With SOGGA, we obtain for Au2CdZn (space group P4/mmm, #123) (remark: doubtful) a Fermi-surface average of vF of 12.37 10⁵ m/s.

With HSE12s, we obtain for NbNi2Ta (space group P4/mmm, #123) (remark: doubtful) a Fermi-surface average of vF of 5.030 10⁵ m/s.

Calculations on BeCu2 (space group I4/mmm, #139) with AM05 (remark: doubtful) yield a Fermi-surface average of vF of 9.840 10⁵ m/s.

With HSE03+SOC, we obtain for BaLa (space group P-3m1, #164) (remark: doubtful) a Fermi-surface average of vF of 2.064 10⁵ m/s.

With r2SCAN+SOC, we obtain for CuMoV2 (space group Fm-3m, #225) (remark: doubtful) a Fermi-surface average of vF of 2.351 10⁵ m/s.

With LDA, we obtain for TiTe3 (space group P4/mmm) (remark: doubtful) a Fermi-surface average of vF of 3.915 10⁵ m/s.

With PBEsol, we obtain for AlMoTaTi (space group F-43m, #216) (remark: doubtful) a Fermi-surface average of vF of 2.349 10⁵ m/s.

With PBEsol+D3(BJ), we obtain for AgGa2Ge (space group P4/mmm, #123) (using the MgGa2Ge cell parameters) (remark: doubtful) a Fermi-surface average of vF of 11.64 10⁵ m/s.

With HISS, we obtain for Ba3La (space group P-6m2, #187) (using the Ba3Sr cell parameters) (remark: doubtful) a Fermi-surface average of vF of 1.340 10⁵ m/s.

Calculations on La2CdSi (space group Pmmm) with WC (remark: doubtful) yield a Fermi-surface average of vF of 2.637 10⁵ m/s.

Calculations on AuHfMg2 (space group F-43m, #216) with SCAN (remark: doubtful) yield a Fermi-surface average of vF of 5.122 10⁵ m/s.

Calculations on AgAlZn (space group P-6m2, #187) with PBEsol (remark: doubtful) yield a Fermi-surface average of vF of 8.464 10⁵ m/s.

Calculations on CdPt (space group P4/nmm, #129) with r2SCAN (remark: doubtful) yield a Fermi-surface average of vF of 7.287 10⁵ m/s.

Calculations on BiSn2Sr (space group P4/mmm, #123) with HSE06 (remark: doubtful) yield a Fermi-surface average of vF of 6.453 10⁵ m/s.

Calculations on C2HfNb (space group R-3m, #166) (under biaxial strain of +3% in the (11-20) plane, other dimensions fixed) with r2SCAN yield a Fermi-surface average of vF of 6.255 10⁵ m/s, a Drude ħω_p (rms average over x, y and z) of 5.663 eV, a (ρλ)_avg over directions of 10.55 10⁻¹⁶ Ω m², a strain energy per atom of 42.60 meV/atom and a mean in-plane stress (negative in compression) of 18.05 GPa.

Calculations on CaGe (space group Cmcm) (+3% biaxial strain in the (001) plane) with HSE06 (remark: doubtful) yield a Fermi-surface average of vF of 4.088 10⁵ m/s.

Calculations on beta-zirconium monosilicide (space group Cmcm, #63) (+2% (010) biaxial strain) with LAK (remark: doubtful) yield a Fermi-surface average of vF of 4.373 10⁵ m/s.

With r2SCAN, we obtain for InMgPdTi (space group P4mm, #99) (remark: doubtful) a Fermi-surface average of vF of 3.205 10⁵ m/s.

With r2SCAN, we obtain for MoTaW2 (space group Fm-3m, #225) (using the TaNbW2 cell parameters) (remark: doubtful) a Fermi-surface average of vF of 8.039 10⁵ m/s.

With OFR2, we obtain for alpha-ditantalum carbide (shear strain of +3.6% between the [11-20] and [1-100] directions) (remark: doubtful) a Fermi-surface average of vF of 4.160 10⁵ m/s.

Calculations on MgRhScSn (space group F-43m, #216) with HSE06 (remark: doubtful) yield a Fermi-surface average of vF of 7.678 10⁵ m/s.

With HSE06, we obtain for InGa (space group P4/mmm) (remark: doubtful) a Fermi-surface average of vF of 17.05 10⁵ m/s.

With r2SCAN, we obtain for Ge2Ir (space group P6/mmm, #191) (remark: doubtful) a Fermi-surface average of vF of 5.332 10⁵ m/s.

With HSE06, we obtain for MgPdScSn (space group F-43m, #216) (remark: doubtful) a Fermi-surface average of vF of 6.283 10⁵ m/s.

Calculations on AuHfInZn (space group F-43m, #216) with r2SCAN+rVV10 (remark: doubtful) yield a Fermi-surface average of vF of 4.995 10⁵ m/s.

Calculations on Ag3Al (space group Pmm2, #25) with WC (remark: doubtful) yield a Fermi-surface average of vF of 9.270 10⁵ m/s.

With HSE06, we obtain for ReRhZr2 (space group P4/mmm, #123) (remark: doubtful) a Fermi-surface average of vF of 5.050 10⁵ m/s.

Calculations on Ca2InPd (space group P4/mmm, #123) with LDA (remark: doubtful) yield a Fermi-surface average of vF of 6.702 10⁵ m/s.

With HISS, we obtain for InMg2Zr (space group P4/mmm, #123) (remark: doubtful) a Fermi-surface average of vF of 5.388 10⁵ m/s.

With WC, we obtain for PtCd3 (space group P4/mmm) (remark: doubtful) a Fermi-surface average of vF of 8.375 10⁵ m/s.

With r2SCAN, we obtain for GaMoNi2 (space group P4/mmm, #123) (remark: doubtful) a Fermi-surface average of vF of 3.497 10⁵ m/s.

Calculations on MgSn (space group P-6m2) (on the lattice of InSn) with HSE06 (remark: doubtful) yield a Fermi-surface average of vF of 14.99 10⁵ m/s.